First-principles data

When PbO2 (P42/mnm) is measured, the optical gap is 1.7 eV (β). According to LDA (VWN), beta-PbO2 has a calculated energy gap of 0.00 eV.
At the HISS level, the (100) surface of Cu2InAlTe4 [#121] (film thickness 15.2 Å) shows a calculated energy gap of 1.50 eV.
According to PBEsol, Rb2PdH2 [I4/mmm] has a calculated energy gap of 1.05 eV.
At the WC level, the (10-11) surface of 4H-Ge [#194] (H-capped slab of thickness 10.9 Å) shows a calculated energy gap of 0.72 eV.
According to HSE06, Zn2SnSe3S [#8] has a calculated energy gap of 1.61 eV.
According to HISS+SOC, a (100) film of Y2IrSi2 (about 13 Å thick (on the ordered crystal's own axes), with Lu for the outermost Y) has a calculated energy gap of 0.00 eV.
According to HSEsol, the (001) surface of V2Al3 [#213] (film thickness 6.6 Å) has a calculated energy gap of 0.00 eV.
According to HSE06, the (001) surface of CsAuTeSe2 [#15] (film thickness 3.6 Å) has a calculated energy gap of 2.66 eV.